Computed values

According to r2SCAN+rVV10, YAlSe3 (Pm, monoclinic) has an electron mass (along b) of 0.28 m_e, an electron mass (at 13° from a) of 2.1 m_e and an electron mass (at 13° from the normal to the ab plane) of 6.3 m_e.